{"compound": "NiPtRh₄", "space_group": "Pm, monoclinic", "method": "MACE-MPA-0 (machine-learned potential)", "lowest zone-center optical phonon frequency (negative if imaginary) [cm-1]": 79.49}
{"compound": "NaBiHf2O6", "space_group": "C2/m", "method": "MACE-MPA-0 (machine-learned potential)", "lowest zone-center optical phonon frequency (negative if imaginary) [cm-1]": -25.39}
{"compound": "IrPt₉Mg₂", "space_group": "P4/mmm, tetragonal", "method": "PET-OMat-S (machine-learned potential)", "lowest zone-center optical phonon frequency (negative if imaginary) [cm-1]": 51.35}
{"compound": "Pd₂PtCd", "space_group": "P4/mmm, tetragonal", "method": "PBEsol", "lowest zone-center optical phonon frequency (negative if imaginary) [cm-1]": 120.1}
{"compound": "hcp copper", "system": "(0001)-plane biaxial strain: +4.5%, cell clamped out of plane", "method": "PBEsol", "lowest zone-center optical phonon frequency (negative if imaginary) [cm-1]": 109.0}
{"compound": "Cr₃Mo₂C₂", "space_group": "C2/m, monoclinic", "method": "HSE06", "lowest zone-center optical phonon frequency (negative if imaginary) [cm-1]": 160.3}
{"compound": "carbon bisulfide", "space_group": "P4₂/mnm, tetragonal", "system": "under 0.5 GPa", "method": "PET-OMAD-S+D3(BJ) (machine-learned potential)", "lowest zone-center optical phonon frequency (negative if imaginary) [cm-1]": 74.79}
{"compound": "In5Ga3Sb8", "space_group": "C2/m", "method": "SevenNet-0 (machine-learned potential)", "lowest zone-center optical phonon frequency (negative if imaginary) [cm-1]": 30.46}
{"compound": "anatase TiO2", "space_group": "I41/amd", "system": "-2% biaxial strain in the (001) plane", "experiment": "unstrained TiO2 (anatase, I41/amd): electronic permittivity = 6.25 (single crystal, from square of refractive index), refractive index = 2.55 (in air), size of the birefringence = 0.073 (at 589 nm, uniaxial negative)", "method": "PBEsol", "lowest zone-center optical phonon frequency (negative if imaginary) [cm-1]": 144.0, "mean clamped-ion dielectric constant": 6.622, "n_avg (long-wavelength limit, mean over directions)": 2.573, "Δn (ne − no)": -0.128}
{"compound": "ordered Al₀.₅Ga₀.₅", "space_group": "R-3m, rhombohedral", "method": "PBEsol", "lowest zone-center optical phonon frequency (negative if imaginary) [cm-1]": 92.95}
{"compound": "NiCu6", "space_group": "R-3m", "method": "PET-OMat-S (machine-learned potential)", "lowest zone-center optical phonon frequency (negative if imaginary) [cm-1]": 109.1}
{"compound": "C₁₀H₆O₆", "space_group": "C2/c, monoclinic", "system": "under 1.5 GPa", "method": "PET-OMAD-S+D3(BJ) (machine-learned potential)", "lowest zone-center optical phonon frequency (negative if imaginary) [cm-1]": 67.71}
{"compound": "niobium(IV) sulfide", "system": "freestanding sheet, +2% in-plane uniaxial strain perpendicular to the shortest lattice vector", "method": "PBEsol", "lowest zone-center optical phonon frequency (negative if imaginary) [cm-1]": 226.2}
{"compound": "SnZn₂SSe₂", "space_group": "Imm2, orthorhombic", "method": "PBEsol", "lowest zone-center optical phonon frequency (negative if imaginary) [cm-1]": -111.8}
{"compound": "MgInH5", "space_group": "Immm", "method": "PBEsol", "lowest zone-center optical phonon frequency (negative if imaginary) [cm-1]": -218.3}
{"compound": "GaNi₂Na", "space_group": "P6₃/mmc, hexagonal", "method": "SevenNet-l3i5 (machine-learned potential)", "lowest zone-center optical phonon frequency (negative if imaginary) [cm-1]": 21.86}